## In2GaAlSb4 (space group Pm), +0.8% biaxial strain in the (100) plane
DFT (PBEsol) results
cell volume per atom: 31.9 A^3/atom

## EuRh6Ge4 (space group P-6m2)
PBE+U results
length of lattice vector a: 7.243 Å
c-axis lattice parameter: 3.888 Å

## cubic Mg4SnSiO8 (space group F-43m)
DFT (PBEsol) results
formation enthalpy: -2.43 eV per atom

## ScNbO4 (space group Cmmm), +1.2% shear strain between [100] and [001]
r2SCAN meta-GGA results
harmonic average of the effective mass of holes over crystal directions: 2.050 m_0
strain energy: 0.704 meV/atom
τ: 1.571 GPa

## SbB3O6 (space group C2)
SevenNet-l3i5 (machine-learned potential) results
incompressibility: 49 GPa

## Ge2Sc2Te5 (space group P-3m1), +0.75% uniaxial strain along [0001]
rev-vdW-DF2 results
cell volume per atom: 28.7 A^3/atom

## rhombohedral boron subarsenide (space group R-3m)
DFT (PBE) results
cell volume per atom: 9.3 A^3/atom

## trigonal TiSnS4 (space group P-3m1), +2.4% biaxial strain in the (0001) plane
PBEsol0 results
remark: doubtful: the step to a band edge, which was taken from another method's bands, may not hold here
calculated energy band gap: 1.61 eV

## tetragonal BFN (space group P4/mmm)
DFT (PBE) results
remark: not the ground state
cell volume per atom: 13.8 A^3/atom

## hexagonal-diamond germanium (space group P63/mmc), +1.2% biaxial strain in the (10-10) plane
PET-OMat-S (machine-learned potential) results
minimum optical phonon frequency ω_min at the Γ point (imaginary modes negative): 50.84 cm-1

## monoclinic K4AgAuP2 (space group C2/m), C2/m order with 33% unlike pairs
optB88-vdW results
remark: doubtful: it includes the strain energy of another functional's geometry
formation enthalpy: -0.51 eV per atom

## rhombohedral silver indium diselenide (space group R-3m)
optB88-vdW results
average DOS within approximately ±0.2 eV of the Fermi level: 0.381 states/eV per atom
average Fermi velocity: 4.178 10⁵ m/s